Q: What does harmonic transition-state theory on rev-vdW-DF2 give for breakdown of CCN already adsorbed on Al/Ni-terminated NiAl(110) into CN* and adsorbed C (remark: this method missed its lab check on barriers)?
A: The log10 of the rate constant of the forward reaction in s⁻¹ at 200 °C is -0.8, the log10 of the rate constant of the forward reaction in s⁻¹ at 300 °C is 1.7, the log10 of the rate constant of the forward reaction in s⁻¹ at 400 °C is 3.4 and the common logarithm of the rate constant of the back reaction in s⁻¹ per site, at 300 °C and unit coverages is 0.8.